CaMg$_2$NP (P4/mmm) / PBEsol / formation energy from the elements: -0.9 eV atom⁻¹
Mg$_3$NbPt$_6$Ta$_2$ (Cmmm) / r²SCAN / formation energy from the elements: -0.8 eV atom⁻¹
Ag$_2$PdPt$_5$ (P2/m) / LDA (remark: doubtful: it includes the strain energy of another functional's geometry) / formation energy from the elements: 0.0 eV atom⁻¹
AsCa$_2$Cu$_2$N (P$\bar{6}$m2) / PBEsol / formation energy from the elements: -0.4 eV atom⁻¹